Simulation summary

We ran r2SCAN+rVV10 on SnAu2HgSe4 [I222] and found that its bulk modulus is 25 GPa.
When Cd4Ag2PtRh [P4/mmm] is calculated with r2SCAN+rVV10, the shear modulus is 31 GPa and the Young's modulus is 86 GPa.
When FeCoKS2 [C222] is calculated with r2SCAN meta-GGA, the density is 3.86 g/cm³, the energy above competing phases is 62 meV/atom and the cohesive energy is 4.01 eV/atom.
When Re4V3Si [Im-3m] is calculated with r2SCAN meta-GGA, the theoretical band gap is 0.0 eV.
We ran r2SCAN+rVV10 on Co4I3Br9 [P1] (remark: the magnetic order is undecided) and found that its largest atomic moment is 2.58 μB, its magnetisation is 0.30 T and its lead of parallel spins over the best other order is -1 meV per magnetic atom.
When TaTiB4 [R-3m] is calculated with r2SCAN meta-GGA, the net moment is 0.0 μB/atom.
We ran r2SCAN+rVV10 on calcite-type iron borate and found that its density is 4.29 g/cm³, its energy above competing phases is -3 meV/atom and its cohesive energy is 6.12 eV/atom. As measured, it has a density of 4.28 g/cm³ (trigonal, 298 K, X-ray density).
When PbTl2CdBa2 [P3m1] is calculated with r2SCAN meta-GGA, the energy of formation is -0.6 eV/atom.